{"formula": "Al2Pt", "sg": "Fm-3m", "case": "Pt-site Ta", "xc": "r2SCAN meta-GGA", "QTAIM atomic charge q(Ta) [e]": -1.61, "atomic magnetic moment of tantalum [μB]": 0, "defect relaxation volume [Å³]": 5.8, "minimum Ta-Al distance [Å]": 2.64}
{"formula": "C-type Sc2O3", "case": "Sc-site Zr adjacent to Sc-site Al, in its lowest form at each charge", "xc": "r2SCAN meta-GGA", "remark": "not checked against measurements", "Ω_rel for q = -1 with E_F at the valence-band maximum [Å³]": -2.4, "relaxation volume in charge state -1 with the Fermi level at the conduction band minimum [Å³]": -3.7, "biaxial strain coefficient of the defect formation energy ((001) plane, tensile positive), lowest value over all orientations, charge state -1, Fermi energy at the valence-band edge [meV/%]": 23, "maximum dE_f/dε over defect orientations for biaxial tensile strain in the (001) plane, q = -1, E_F at the VBM [meV/%]": 39, "lowest slope of formation energy vs. tensile strain among defect orientations, uniaxial stress along [110], charge -1, Fermi level at the valence band maximum [meV/%]": -14, "formation energy change per unit tensile strain under [110] uniaxial stress, highest value over orientations, q = -1, E_F at the valence band maximum [meV/%]": 31}
{"formula": "clean InAs(001)-β2(2×4)", "case": "reaction AsH2C(CH3)3(g) → AsHC(CH3)3* + H* (dissociative adsorption) at the two atoms of one dimer (bare As and bare As), the dimer is a top one, 2.96 nm² cell", "xc": "rev-vdW-DF2//r²SCAN+rVV10", "remark": "r2SCAN+rVV10 missed its lab check on barriers; the adsorbed state is at another site", "barrier height referenced to the adsorbed state [eV]": 1.34}
{"formula": "reaction CoCp2* → Co(Cp)* + (Cp)* on Co/Si-terminated CoSi(100)", "xc": "harmonic transition-state theory on rev-vdW-DF2", "remark": "this method missed its lab check on barriers; the path may rise further; only an estimate, as no saddle converged", "log10 of the forward rate coefficient in s⁻¹ at 200 °C": 0.0, "log10 of the forward rate coefficient in s⁻¹ at 300 °C": 2.3, "log10 of the forward rate coefficient in s⁻¹ at 400 °C": 3.9, "log10 of the reverse rate constant in s⁻¹ at 300 °C, per site at unit coverages": -13.8, "log10 of the probability of reaction per surface impingement from the gas at 300 °C": -4.2}
{"formula": "In-Ga-Zn oxide (amorphous, 4:1:1 metal atomic ratio)", "case": "In atom (bonded to 5 O; 2.63 Å from the defect) at an O vacancy (charge +2; the missing O was bonded to 2 In and 1 Ga; nearest metals In at 2.5 Å, Ga at 2.6 Å, In at 2.6 Å, In at 3.2 Å and In at 3.5 Å)", "xc": "HSE06 on r²SCAN geometries", "remark": "such values missed their lab check, which had only other elements; a learned potential made the glass", "¹¹⁵In quadrupole coupling C_Q (eQV_zz/h) [MHz]": 228}
{"formula": "Cl-terminated Si0.5Ge0.5(100)-(2×1) (one Cl per dimer atom)", "case": "C atom (in C8H24HfN4; bonded to 3 H and N; C-N 1.48 Å; one of 2 alike) of reacted Hf(NMe2)4 (turned into C8H24ClHfN4 (with Cl from the slab, on Si)), coverage 0.82 per nm²", "xc": "PBEsol ΔSCF on r²SCAN+rVV10 geometries", "remark": "its lab check passed, but had no case like this; one random arrangement of the alloy; other products may be lower", "binding energy E_b of the carbon 1s level with respect to the vacuum level of the surface without adsorbates (calibrated to one measured line) [eV]": 290.45}
{"formula": "hydroxylated monoclinic ZrO2(001), with 7.5 bridging OH per nm²", "case": "surface O atom (bonded to 2 Zr, and to Hf of the adsorbate; 0.2 Å below the adsorbate-free surface's top heavy atom; O-Zr 2.05 to 2.13 Å, O-adsorbate Hf 2.04 Å; one of 2 alike) beside the adsorbed product of the step O-H* + O-Hf(C5H5)(NMe2)2* → (O)2Hf(C5H5)(NMe2)* + HNMe2 (earlier: HfCp(NMe2)3 binds at O-H and loses NMe2 as HNMe2), coverage 0.93 per nm²", "xc": "r²SCAN on r²SCAN+rVV10 geometries", "remark": "the product may have lower forms", "ground-state Bader charge of O [e]": -1.27, "Bader charge on core-ionised O, counting the hole's positive charge [e]": -0.79, "difference between the highest and lowest initial-state O 1s shifts of like atoms [eV]": 0.12}
{"formula": "silanol-terminated SiO2 (α-cristobalite, (101) face) with 4.9 single ≡Si–OH sites per nm²", "case": "C atom (in C6H17N3Zr; bonded to 2 H, N and Zr) of the adsorbed product of the step O-Zr(NMe2)3* + O → O-Zr(NMe2)2(NMeCH2)* + OH (earlier: Zr(NMe2)4 binds at O-H and loses NMe2 as HNMe2), coverage 0.61 per nm²", "xc": "r²SCAN on r²SCAN+rVV10 geometries", "remark": "the product may have lower forms", "ground-state Bader charge of C [e]": 0.21, "local spin moment m_s(C) in the ground state [μB]": 0.27}
{"formula": "bixbyite In2O3", "sg": "Ia-3", "case": "Hg on In's site, on the In site with 6 O neighbours at a mean 2.19 Å, net spin 0 μB at charge +1 and 1 μB at charge 0", "xc": "r2SCAN meta-GGA", "remark": "the host also self-traps holes; such energies were too low in their lab check", "vertical photoionisation energy for hole release from charge state +1 [eV]": 1.15}
{"formula": "Ruddlesden-Popper form of Ba4Ti3O10", "case": "(001) film at +2% biaxial strain, space group Fmm2, the ideal Ruddlesden-Popper cell's axes a ≤ b", "xc": "r²SCAN+rVV10", "remark": "this method missed its lab check; r2SCAN+rVV10 missed a lab check of how strain shifts anatase's soft mode", "soft-mode frequency ω_s in the a direction [cm-1]": 156, "wavenumber of the soft transverse optical phonon polarised along b [cm-1]": 156, "frequency of the c-polarised soft phonon [cm-1]": 179, "soft-mode share of the a-axis lattice permittivity": 0.26, "fractional soft-mode contribution to ε_ion along b": 0.26, "relative contribution of the soft mode to the lattice dielectric constant along c": 0.22}
{"formula": "β-Si3N4(0001) with 6.0 NH2 and 6.0 NH per nm², then modified (NH2 replaced by Br: 0.7 per nm²)", "case": "recoil ejection of SiBr from the surface, kick along the outward normal to the group SiBr as a whole, which has 3 Si-N bonds to the surface and whose Si lies 2.30 Å below the highest atom, 1.50 nm² cell at 0 K, one trajectory after a recoil of 64.16 eV, the departing fragment being the kicked atoms with any ligands that hung on them, less any that have broken away", "xc": "r²SCAN molecular dynamics", "restoring force on the departing fragment at 5.05 fs [eV/Å]": 7.43, "restoring force on the departing fragment at 10.12 fs [eV/Å]": 9.00, "restoring force on the departing fragment at 15.23 fs [eV/Å]": 6.16, "restoring force on the departing fragment at 20.34 fs [eV/Å]": 4.25, "restoring force on the departing fragment at 25.47 fs [eV/Å]": 3.63, "restoring force on the departing fragment at 30.62 fs [eV/Å]": 3.77}
{"formula": "the reaction BH3* → BH2* + H* on Ru(10-15) precovered with 1.8 acac per nm²", "case": "1.69 nm² cell, acac: acetylacetonate", "xc": "optB88-vdW//rev-vdW-DF2", "remark": "the same calculation in rev-vdW-DF2 missed its lab check on clean surfaces' barriers; the barrier may be too high, as the path starts above the reactants' lowest state; the clean surface's cell may differ in width", "change in apparent activation energy relative to the clean surface, both measured from the gas phase [eV]": 0.30}